First-principles data

Compound	Symmetry	Method	Remark	Result
SnIr2Ca2	C2/c	DFT-r2SCAN	-	number of 5d electrons per iridium atom in filled states 8.4; centroid of the occupied Ir 5d PDOS (EF = 0) -2.40 eV; number of 5s electrons per tin atom in filled states 1.6; centroid of the occupied Sn 5s PDOS (EF = 0) -7.86 eV; number of 5p electrons per tin atom in filled states 3.1; centroid of the occupied Sn 5p PDOS (EF = 0) -3.12 eV
Pt2Si3	P63/mmc	DFT-r2SCAN	-	electronic DOS at the Fermi energy 0.24 per eV per atom
Dion–Jacobson Ta2NdCsO7	P4/mmm	DFT-r2SCAN	-	elastic constant C11 263 GPa; elastic constant C12 14.2 GPa; elastic constant C13 45.9 GPa; elastic constant C33 96.6 GPa; elastic constant C44 26.5 GPa; elastic constant C66 64.9 GPa
FrSrB3H12	P21212	DFT-r2SCAN	-	c-axis hole effective mass 1.9 m_e; effective hole mass parallel to b 3.7 m_e; a-axis hole effective mass 5.9 m_e
AlGdCO	R-3m	r²SCAN shifted to the HSE06 gap	-	static refractive index n(0) 2.83; ε∞ 8.00; refractive index at 589 nm 3.06; long-wavelength refractive-index anisotropy 0.277; birefringence Δn at 589 nm 0.299; absorption threshold for vertical transitions at α = 1 μm⁻¹ 1.33 eV
Co3Zr2Sc	P4/mmm	DFT-r2SCAN	-	electronic DOS at the Fermi energy 0.43 per eV per atom
Ga2Mo3TaC2	P3m1	DFT-r2SCAN	-	real part of the dielectric constant at a wavelength of 633 nm 0.17; imaginary part of the dielectric constant at a wavelength of 633 nm 17
AgBi2CuSe4	Pmn21	r²SCAN+rVV10	-	Vzz(Ag) 5.84 ×10²¹ V/m²; silver electric field gradient (EFG) asymmetry parameter 0.13; Vzz(Bi) -16.4 ×10²¹ V/m²; bismuth electric field gradient (EFG) asymmetry parameter 0.14; magnitude of CQ(Bi) 167 MHz; frequency of the uppermost Bi NQR line 27.8 MHz
MoPt14Zn	P4/mmm	DFT-r2SCAN	-	number of 4d electrons per molybdenum atom in filled states 5.0; centroid of the occupied Mo 4d PDOS (EF = 0) -3.55 eV; number of 5d electrons per platinum atom in filled states 8.9; centroid of the occupied Pt 5d PDOS (EF = 0) -3.49 eV; number of 3d electrons per zinc atom in filled states 10; centroid of the occupied Zn 3d PDOS (EF = 0) -7.21 eV
CsInH2P2O8	P-1	DFT-r2SCAN	-	bulk elastic modulus 52 GPa
BiSnAsS	Pmm2	r²SCAN+rVV10	-	real part of the dielectric constant at a wavelength of 633 nm 5.4; imaginary part of the dielectric constant at a wavelength of 633 nm 38
IrRu2	Pnma	DFT-r2SCAN	-	position of the reflectivity dip 670 nm; minimum reflectance of the dip 64 %
Y2ScIn3Te6	C2/m	r²SCAN+rVV10	-	minimum Sc–Te interatomic distance 2.96 Å; minimum Y–Te interatomic distance 3.07 Å; minimum In–Te interatomic distance 3.33 Å
TiPuF7	P21	r²SCAN+U	-	magnitude of ms(Pu) with SOC 4.21 μ_B; total spin moment (SOC included) 4.85 μB per formula unit
Mn2Ti3NbP6O24	R3	DFT-HSE06	-	max abs(m) in Mn atomic spheres 4.36 μ_B; max abs(m) in Ti atomic spheres 0.71 μ_B
C15H18O3	C2	r²SCAN+rVV10	-	electron effective mass mn* (density of states) 4.1 m_e; effective DOS Nc (T = 300 K) 2.1e+20 per cm³; energy offset of the second conduction band from the first 0.57 eV; hole effective mass mh* 5.6 m_e; valence-band density-of-states effective mass 6.0 m_e; effective DOS Nv (T = 300 K) 3.7e+20 per cm³
V2Mo8Al	C2/m	DFT-r2SCAN	metallic, and in good metals electrons carry most of the heat	bulk-to-shear modulus ratio 2.54; longitudinal sound velocity vL 6.37 km s⁻¹; shear wave velocity 3.24 km s⁻¹; mean sound velocity vm 3.63 km s⁻¹; characteristic Debye temperature Θ 438 K; minimum phonon thermal conductivity 1.2 W m-1 K-1
PrSO5H	P21/c	DFT-r2SCAN	-	number of 5d electrons per praseodymium atom in filled states 1.1; DOS-weighted average of E − E_VBM over occupied Pr 5d states -3.20 eV; number of 1s electrons per hydrogen atom in filled states 0.3; DOS-weighted average of E − E_VBM over occupied H 1s states -4.61 eV; number of 3p electrons per sulfur atom in filled states 1.2; DOS-weighted average of E − E_VBM over occupied S 3p states -6.05 eV
BiHfSe	C2/m	DFT-HSE06	-	computed Eg (with SOC) 0.00 eV
Cr3TiP6O24	P1	r²SCAN+U	-	effective DOS Nv (T = 300 K) 6.7e+20 per cm³; spacing between the uppermost valence band and the next one of like spin 0.00 eV; E_VBM − E_VBM(opposite spin) 0.33 eV
FeNi4Pt4	I4/mmm	DFT-r2SCAN	-	Fe 3d projected DOS at the Fermi level (states/eV per Fe atom) 0.18; Ni 3d projected DOS at the Fermi level (states/eV per Ni atom) 0.69; Pt 5d projected DOS at the Fermi level (states/eV per Pt atom) 0.32
Nb2YN4	Cmcm	DFT-r2SCAN	-	ε2 at 0.5 eV excluding the intraband (Drude) term 1.3; ε2 at 0.75 eV excluding the intraband (Drude) term 1.8; ε2 at 1 eV excluding the intraband (Drude) term 3.9; ε2 at 1.25 eV excluding the intraband (Drude) term 7.3; ε2 at 1.5 eV excluding the intraband (Drude) term 8.3; ε2 at 2 eV excluding the intraband (Drude) term 6.5
Ni2ThGe2	I4/mmm	DFT-r2SCAN	-	⟨q_Bader⟩(Th) 1.82 e; ⟨q_Bader⟩(Ni) -0.40 e; ⟨q_Bader⟩(Ge) -0.52 e
C6H8CaN2O8S2	P-1	r²SCAN+rVV10	-	shear modulus 12.3 GPa; modulus of elasticity 32.2 GPa; Poisson ratio (ν) 0.32; calculated density 1.99 g/cc; K 24.1 GPa; universal anisotropy index (5G_V/GR + KV/KR − 6) 3.7
Ca2HgO2Cl2	C2/m	DFT-r2SCAN	-	electron band mass 0.67 m_e
Ru4Dy3Si12	Cmce	DFT-r2SCAN	-	maximum ρλ over the transport axes 50.8 ×10⁻¹⁶ Ω m²
GaCo9V2	P4/mmm	DFT-r2SCAN	-	shear modulus 85.0 GPa; modulus of elasticity 224 GPa; Poisson ratio (ν) 0.32; calculated density 8.80 g/cc; K 205 GPa; universal anisotropy index (5G_V/GR + KV/KR − 6) 4.0
MnCaGe	P4/nmm	DFT-r2SCAN	-	in-plane (ab) hole effective mass 0.27 m_e; c-axis hole effective mass 8.2 m_e
Rb2Ag2HgCl6	R-3m	r²SCAN+rVV10	-	ab-plane effective electron mass 0.24 m_e; me*[001] 0.31 m_e
K3Ca2NpO6	C2/m	DFT-r2SCAN	-	Js 0.12 T
Rb3NdB2O6	P-3m1	DFT-r2SCAN	-	electron effective mass mn* (density of states) 0.55 m_e; effective DOS Nc (T = 300 K) 1e+19 per cm³; energy offset of the second conduction band from the first 1.66 eV; hole effective mass mh* 2.6 m_e; valence-band density-of-states effective mass 4.2 m_e; effective DOS Nv (T = 300 K) 2.2e+20 per cm³
CuMg11Y	C2/m	DFT-r2SCAN	-	bare plasma frequency ωpl 4.31 eV; rms Fermi velocity ⟨v_F²⟩^(1/2) 6.46 ×10⁵ m/s; interconnect figure of merit ρλ 18.4 ×10⁻¹⁶ Ω m²; smallest intraband plasma frequency 3.93 eV; largest principal value of ωp 4.98 eV; figure of merit ρλ along the optimal transport axis 14.6 ×10⁻¹⁶ Ω m²